Calculated properties

Compound & Symmetry & Method & Cell volume per atom [Å3/atom] \\
\hline
RbHoF₄ & P6/mmm & r2SCAN+rVV10 & 18.3 \\